Computed values

* Os/Ta(110) (single adatom): transition-state theory on r2SCAN+rVV10 (remark: this method missed its lab check on barriers) site-to-site jump frequency per path along the easiest direction at 25 °C 0.0050 s⁻¹, site-to-site jump frequency per path along the easiest direction at 100 °C 4.1 s⁻¹, site-to-site jump frequency per path along the easiest direction at 250 °C 8500 s⁻¹, site-to-site jump frequency per path along the easiest direction at 400 °C 590000 s⁻¹
* a-GaZnO (Ga:Zn = 1:2), O atom (neighbours Ga at 1.91 Å (which has 3 O), Zn at 1.94 Å (4 O), Zn at 2.00 Å (4 O), Zn at 2.00 Å (3 O); 2.5 Å from the defect) at an O vacancy holding one H (charge +1; as H on metal; the missing O was bonded to 1 Ga and 3 Zn; nearest metals Ga at 1.7 Å, Zn at 2.2 Å, Zn at 2.3 Å, Zn at 2.6 Å and Zn at 3.4 Å): LAK on r2SCAN geometries (remark: such values missed their lab check; a learned potential made the glass) ¹⁷O NMR quadrupolar coupling parameter C_Q -2.35 MHz, electric-field-gradient (EFG) asymmetry η 0.50
* a single Hf adatom on bare NiAl(110): RPBE (remark: the same calculation in r2SCAN+rVV10 missed its lab check on barriers) ΔE_hop, easy direction 0.574 eV, adatom migration barrier for hopping in the second most favourable direction 0.764 eV
* uncoated RuAl(110) substrate, ordered monolayer of the amine C12H27N (R-NH2 → RNH2*, R = dodecyl), coverage 5.32 molecules nm⁻², 2 per surface cell: r2SCAN+rVV10 on rev-vdW-DF2 geometries (remark: this kind of calculation missed its lab check; r2SCAN+rVV10's magnetism here may be an artefact; such changes were mostly too negative; its size may be too small, as electrons may leak into the layer) ΔΦ -3.27 eV
* N(CH3)2* dissociation into CH3NCH2* and H* on Al-terminated Al3Ti(110) with 11.4 preadsorbed C atoms per nm², periodic surface cell of 1.4 square nanometres: rev-vdW-DF2 (remark: this method missed its lab check on clean surfaces' barriers; the barrier may be too high, as the path starts above the reactants' lowest state; the surface itself rearranges; may include a further rebuilding of the surface) change in transition-state energy from the clean surface, with both energies relative to the gas -1.15 eV
* (CH3)3CNH2* → CH3C(CH2)(CH3)NH2* + H* on Rh(111) already carrying 3.0 × 10¹⁴ PF3/cm², periodic surface cell of 1.01 square nanometres: rev-vdW-DF2 (remark: this method missed its lab check on clean surfaces' barriers; any barrier to entering the layer is left out) transition-state level on the energy profile, with the gas-phase reactant as zero -0.86 eV
* HfZrO4 (Pc), La on Hf's site next to N on O's site, polar orthorhombic phase, Hf and Zr in alternate (001) planes, charge +2, at a 4-fold site of O, C1 symmetry: r²SCAN average N–O bond length over 2 bonds to the defect N 1.442 Å, net μ_spin 0 μ_B
* Ni dissolved interstitially in a-SiCN:H with 21% H, in charge state 0, mean value across supercells: HSE06 on r2SCAN geometries (remark: not checked against measurements; the glass is a bond-switching model; the guest binds to a flaw of the glass in some cells) energy barrier to migrate 10 Å from the most stable site 2.24 eV
* GaAs (F-43m), Be on Ga's site at the As core of the Lomer edge dislocation, Burgers vector 1/2⟨110⟩, line along ⟨110⟩, glide plane (001), core structure: 5/7 ring, one defect per 16.0 Å of line: HSE06 on r2SCAN geometries (remark: the same calculation in r2SCAN missed its lab check in Si; includes the potential of a charged line, which depends on the cell; the crystal between the cell's cores is strongly sheared) E_b to the dislocation (E_b > 0 attractive), E_F − E_VBM = 0.28 eV 0.59 eV, E_b to the dislocation (E_b > 0 attractive), E_F − E_VBM = 0.69 eV 0.59 eV
* argutite (germanium(IV) oxide), Cu_Ge center, charge -2, spin 1/2, about C2h symmetry, nucleus: O with 2 Ge at 1.82 to 1.83 Å and 1 Cu at 1.95 Å, 1.95 Å from the atom with the most spin, mean of 2 alike: HSE06 ¹⁷O isotropic hyperfine coupling constant -54.8 MHz, ¹⁷O anisotropic HFCC A_aniso (A∥ = A_iso + 2A_aniso) -10.6 MHz, ¹⁷O NQCC 7.40 MHz, EFG asymmetry (V_xx − V_yy)/V_zz 0.81, spin density integrated over the atom's Voronoi cell 0.057 electrons, s-projected spin magnetization within the atom's PAW sphere 0.006 electrons
* reaction Mo(PF3)* → Mo* + PF3* on Mo/Si-terminated tetragonal MoSi2(110): rev-vdW-DF2 (remark: this method missed its lab check; a ligand is bound by another atom than usual; the saddle has no imaginary mode on a rigid slab) reaction barrier measured from the adsorbed reactant 0.19 eV
* amorphous phase of In-Ga-Zn-O with 1:1:4 cation stoichiometry, Zn atom (bonded to 4 O; 3.11 Å from the defect) at an O vacancy holding one H (charge +1; as H on metal; the missing O was bonded to 1 Ga and 2 Zn; nearest metals Ga at 1.8 Å, Zn at 2.1 Å, Zn at 2.8 Å, Zn at 3.2 Å and Zn at 3.3 Å): r²SCAN (remark: such values missed their lab check; a learned potential made the glass) ⁶⁷Zn C_Q 43.4 MHz, electric-field-gradient (EFG) asymmetry η 0.10